Li6Ba2Mg (space group C2/m, #12) by r²SCAN+rVV10 -> magnetic moment 0.0 μ_B/atom
Cu4HfTe4 (space group R3m, #160) by r²SCAN+rVV10 -> magnetic moment 0.0 μ_B/atom
TaVC (space group P2/m, #10) by r²SCAN -> magnetic moment 0.0 μ_B/atom
ZrTi2S (space group P42/n) by r²SCAN -> magnetic moment 0.0 μ_B/atom
Mg2Cu (space group Fddd, #70) by r²SCAN -> magnetic moment 0.0 μ_B/atom
MnSeO4 (space group Pnma, #62) by r²SCAN+U+rVV10 -> magnetic moment 0.0 μ_B/atom
Be15TlGe16P32 (space group P-4, #81) by r²SCAN -> magnetic moment 0.0 μ_B/atom
YTi53C27N27 (space group P1, #1) by r²SCAN -> magnetic moment 0.0 μ_B/atom
Tl3Sb2Cl9 (space group Pnma, #62) by r²SCAN+rVV10 -> magnetic moment 0.0 μ_B/atom
Ca2Ga3 (space group Fdd2, #43) by BEEF-vdW -> magnetic moment 0.0 μ_B/atom
In8GaSi7O28 (space group Cm, #8) by B3LYP (remark: the magnetic order is undecided) -> magnetic moment 0.0 μ_B/atom
BiWSbO6 (space group C2) by HSEsol -> magnetic moment 0.0 μ_B/atom
Ti4TaC4 (space group I4/m, #87) by r²SCAN -> magnetic moment 0.0 μ_B/atom
orthorhombic MgGeN2 (space group Pna21, #33) by r²SCAN+rVV10 -> magnetic moment 0.0 μ_B/atom
TbNiGe (space group Pnma, #62) by r²SCAN (remark: 4f moments left out) -> magnetic moment 0.0 μ_B/atom
Cu6MoO8 (space group Pm-3, #200) by r²SCAN (remark: the magnetic order is undecided) -> magnetic moment 0.0 μ_B/atom